formula; symmetry; case; theory; result; lab value
zinc-blende aluminium phosphide; F-43m, No. 216; +1% strain applied along the [111] axis; DFT-r2SCAN; "total energy per atom referenced to zero strain 1.022 meV/atom; uniaxial stress (tension positive) 1.621 GPa"; -
AlGaPSb; P3m1, No. 156; -; DFT-PBEsol; Debye temperature (elastic) 335.6 K; -
zinc-blende cadmium telluride; F-43m, No. 216; biaxially strained by +2.4% in the (001) plane; DFT-PBEsol; conduction-band effective mass 0.05 m_0; unstrained CdTe (zincblende, F-43m): electron mass 0.1 m_e (300 K)
orthorhombic iron disulphide; -; -; DFT-PBEsol; Debye temperature (elastic) 727.9 K; FeS2 (Pa-3): Debye temperature 620 K (calorimetric, high-temperature value from specific heat)